| formula | space group | system | theory | remark | result |
|---|---|---|---|---|---|
| Si-I | - | (In_Si + Sn_Si) complex, charge 0, spin 1/2, about C3v symmetry, nucleus: In with 3 Si at 2.51 Å and 1 Sn at 2.80 Å, part of the defect, 2.8 Å from the atom with the most spin | PBEsol on HSE06 geometries | - | Voronoi atomic spin population ρ 0.102 electrons |
| monoclinic Ni4B3 | - | r2SCAN cell and atomic positions, with c > a > b | r2SCAN + Boltzmann transport with a constant mean free path | this method missed its lab check; a component's sign depends on the scattering that is assumed; the bands' parts of the mean Hall coefficient nearly cancel, so unequal scattering could change even its sign | directional mean of the ordinary Hall coefficient for ω_cτ ≪ 1 at 295 K (R_H < 0 for electrons) 1.16 ×10⁻¹⁰ m³/C |
| wurtzite CdS | - | point defect N_S, under the most favourable growth conditions for the dopant, Δμ_N = -1.03 eV and Δμ_S = -1.57 eV relative to the elemental phases | r2SCAN+rVV10 with HSE06 band edges | not checked against measurements | ΔE_f(q = +3) with the Fermi energy at the VBM 3.00 eV; ΔE_f(q = +2) with the Fermi energy at the VBM 3.06 eV; ΔE_f(q = 0) with the Fermi energy at the VBM 3.57 eV; ΔE_f(q = -1) with the Fermi energy at the VBM 4.21 eV; defect formation energy E^f for a mid-gap Fermi level 3.10 eV |
| Ga + Mo system (two neutral atoms in free space) | - | lowest-energy electronic solution found, head-on encounter, energy as E_CM | scalar-relativistic Hartree-Fock | not checked against measurements | distance of closest approach at 1000 eV 0.613 Å; distance of closest approach at 3000 eV 0.4374 Å |
| ZrO2 | P42/nmc | Cd on Zr's site | r2SCAN with HSE06 band edges | - | zero-phonon line (ZPL) for electron capture at q = 0 3.98 eV; relaxation energy for electron capture in charge state 0 3.52 eV; mean phonon energy of the q → q − 1 electron-capture transition with q = 0 64 meV; classical activation energy for non-radiative electron capture by a centre of charge 0 0.01 eV |
| a-In–Ga–Zn–O with cation ratio In:Ga:Zn = 4:1:1 | - | O atom (bonded to 3 In; 2.88 Å from the defect) at interstitial H (charge -1; as a hydroxyl; nearest metals Zn at 2.5 Å, In at 2.8 Å, In at 2.8 Å, Ga at 3.0 Å and Ga at 3.1 Å) | DFT (r2SCAN) | not checked against measurements; a learned potential made the glass; it may ionize in a larger cell; metals trap two of the electrons, and in HSE06 such forms are almost never as stable as charge +1; without the cell's charged background, about 0.2 eV higher per unit of positive charge; with the core hole its sign may differ | initial-state O 1s core-level binding energy shift relative to the O average in the defect-free film -0.10 eV; O 1s binding energy shift in the initial-state approximation, relative to the same atom without the defect 0.11 eV |
| step in which adsorbed CCHCCH2O and adsorbed O react to give adsorbed CCHCCHO and adsorbed OH on Ru(10-11) | - | - | rev-vdW-DF2 | this method missed its lab check | E_TS − E_IS, with the reactants adsorbed separately as the initial state 1.57 eV |
| a-In–Ga–Zn–O with cation ratio In:Ga:Zn = 5:1:3 | - | O atom (bonded to 3 In and 1 Zn; 2.93 Å from the defect) at interstitial H (charge -1; as a hydroxyl; nearest metals Zn at 2.4 Å, In at 2.5 Å, In at 2.6 Å, In at 2.9 Å and In at 3.1 Å) | DFT (r2SCAN) | not checked against measurements; a learned potential made the glass; it may ionize in a larger cell; metals trap two of the electrons, and in HSE06 such forms are almost never as stable as charge +1; includes a lasting rearrangement of the glass; without the cell's charged background, about 0.2 eV higher per unit of positive charge; with the core hole its sign may differ | initial-state O 1s core-level binding energy shift relative to the O average in the defect-free film -0.03 eV; O 1s binding energy shift in the initial-state approximation, relative to the same atom without the defect 0.03 eV |
| gas-phase abstraction Ru(PhEt)(chd) + CH3 → Ru(cyclo[C(CHCH3)CHCHCHCHCH])(chd) + CH4 | - | PhEt: ethylbenzene, chd: 1,3-cyclohexadiene | r2SCAN-D4//ωB97X-D3(BJ) | the same calculation in ωB97M-V missed its lab check on transition metals' reaction enthalpies | ΔH_rxn at 298 K -69.7 kJ/mol |
| Cu2SnTe3 | Imm2 | r2SCAN structure, axes a < c < b | LAK | without dispersion, so weakly bound layers or chains may lie too far apart; its Fermi surface is small, so slight doping could change this greatly; it has a gap, or nearly one, in some functional, so may be no metal | product of bulk resistivity and electron mean free path for current along a, with constant mean free path 320 ×10⁻¹⁶ Ω m²; (ρ₀λ)_b, constant mean free path 759 ×10⁻¹⁶ Ω m²; ρ₀λ product along c (constant mean free path approximation) 452 ×10⁻¹⁶ Ω m²; ρλ (constant λ, from direction-averaged σ) 451 ×10⁻¹⁶ Ω m² |
| a 3-atom Ir cluster on bare IrO2(110) | - | unreacted with the surface | DFT-PBEsol | the same calculation in r2SCAN+rVV10 missed its lab check; the thin slab distorts | energy of the heaped or upright form less the flat-lying form 0.38 eV |
| bare C54-TiSi2(001) versus amorphous SiO2 with 4.1 OH per nm² | - | initial uptake of HfCl4 after the inhibitor 3-hexyne (100 Pa; a layer with a one-molecule gap in each cell wherever it stays), precursor at 10 Pa | transition-state theory on rev-vdW-DF2//r2SCAN+rVV10 (no better than guessing on published processes) | this method missed its lab check on sticking probabilities; first steps on ideal surfaces, not a film's selectivity; one patch of a glass that a learned potential made; the slab has a lower form; this approach missed its lab check on selectivity; uptake on TiSi2(001) may be too high | log10 of the uptake rate ratio, TiSi2(001) versus SiO2, 150 °C 0.1; log10 of the uptake rate ratio, TiSi2(001) versus SiO2, 250 °C 0.4; log10 of the uptake rate ratio, TiSi2(001) versus SiO2, 350 °C 1.0 |
| bare Mo(110) | - | reaction MoO2Cl2 → MoOCl2* + O* at a full inhibitor layer of acetylacetone (enol) (bound by Hacac → C5H7O2* + ½ H2; 3.3 per nm²), 1.54 nm² cell, gas at 10 Pa | transition-state theory on rev-vdW-DF2//r2SCAN+rVV10 | not checked against measurements; from a constrained structure, not a true saddle; the adsorbed precursor is ionized, so this holds only at about one per cell; the inhibitors move aside, over an unknown barrier; the top may be a constrained point on the way into the layer; with estimated vibrations | Arrhenius activation energy referenced to the adsorbed state at 400 °C 0.79 eV; log10 of the surface reaction rate constant relative to the adsorbed state, k in s⁻¹, T = 400 °C 5.9; log10(forward TOF / s⁻¹) at 400 °C, without the back reaction -2.5 |
| wurtzite AlN | P63mc | As on N's site, charge +2, spin 1, about Cs symmetry, nucleus: As with 4 Al at 2.31 to 2.49 Å, part of the defect and with the most spin | r2SCAN on HSE06 geometries | the isotropic part lacks core polarization; in a test radical the isotropic part was over 25% off the all-electron value | ⁷⁵As isotropic hfcc 16.9 MHz; ⁷⁵As anisotropic HFCC (A∥ − A_iso)/2 -100 MHz |
| excess Mg atom in non-crystalline LaAlO3 | - | q = 0, ensemble mean over amorphous models, lowest-energy site in each | DFT (r2SCAN) | this method missed its lab check; a learned potential made the glass; charge or spin leaves the guest in some cells | distance between Mg and the closest atom 1.96 Å |
| O vacancy near the amorphous Al2O3/β-Ga2O3(-201) interface | - | 6.0 Å into the β-Ga2O3 from interface 1, total charge 0, reaction: the O vacancy + H2 → 2 H on its cations | HISS | one path at one site in one model; the H2 is bound to the site; not checked against measurements | energy of the transition state relative to the final state 2.13 eV |